Calculated properties

Q: What does r2SCAN meta-GGA give for TaRuCu$_{3}$Pt in Cm (Cm ordering, 42% unlike pairs)?
A: The density of states within about 0.4 eV of the Fermi level is 0.670 states/eV per atom and the energy relative to the R3m order is 0.544 meV/atom.

Q: What does DFT-LDA give for ZrIr2Si3 in I4/mmm?
A: The density of states within about 0.4 eV of the Fermi level is 0.471 states/eV per atom.

Q: What does DFT (PBEsol) give for Mn$_{5}$Ga$_{2}$Ge in I$\bar{4}$m2 (remark: not the ground state)?
A: The density of states within about 0.4 eV of the Fermi level is 1.035 states/eV per atom and the largest spin moment on one atom is 2.496 μB.

Q: What does DFT (PBEsol) give for ZrRuCoGe in P4/nmm?
A: The density of states within about 0.4 eV of the Fermi level is 0.539 states/eV per atom and the energy relative to the F-43m order is -56.39 meV/atom.